compound & space group & case & method & perpendicular strain ε⊥ along the (0001) normal [%] \\
\hline
LuRe6Sn6 & P6/mmm & +2.4% biaxial strain in the (0001) plane & DFT-PBEsol & -1.908 \\
rhombohedral GaAlPSb & R3m & biaxially strained by -2.25% in the (0001) plane & DFT-PBEsol & 1.154 \\